O3 on the Ru(0001) surface covered by one monolayer of H occupying fcc threefold hollows, molecular adsorption, coverage 0.99 nm⁻²
functional: rev-vdW-DF2
remark: at best metastable, as a reacted form is lower in r2SCAN+rVV10; a bond of the surface opens
minimum O-Ru distance between adsorbate O and surface Ru: 2.03 angstrom